Within r2SCAN+rVV10, ML GeSe (structure type: SnS) (at +2% biaxial strain, relaxed from a polar start) (remark: not checked against measurements) is found to have a shortest germanium–selenium distance for 5-coordinate germanium of 2.52 Å and a distance from 5-coordinate Ge to its farthest Se neighbor of 3.56 Å.